DFT results

180°-twisted GeI2 bilayer with AbC AcB stacking, sites lettered from the bottom, anions in capitals by rev-vdW-DF2 with spin-orbit coupling (remark: not checked against measurements) => avg. ESP at upper-layer atoms minus avg. ESP at lower-layer atoms 9.6 mV